When a single Sr impurity in hydrogenated a-SiC with 42% H (charge q = 0, average of all cells) is calculated with r2SCAN (remark: the glass is a bond-switching model), the net spin moment (at the start of migration) is 0.0 μB, the distance from Sr to its nearest atom (at the start of migration) is 2.50 Å and the strain energy of the glass (at the start of migration) is 3.38 eV.
When one C atom replacing Si in the vicinity of the Al<sub>2</sub>O<sub>3</sub>/4H-SiC(0001) interface (Si-terminated (0001) 4H-SiC/Al<sub>2</sub>O<sub>3</sub> interface 1, site 3.4 Å from it on the 4H-SiC side, bonded to 4 C) is calculated with HSE06 (remark: one site in one model), the net spin moment (charge state -1) is 1 μB, the length of the C atom's shortest bond, to C (charge state -1) is 1.570 Å, the intrinsic atomic orbital (IAO) charge of the C atom (charge state -1) is -0.02 e and the largest Hirshfeld spin of one atom, on C (charge state -1) is 0.43 μB.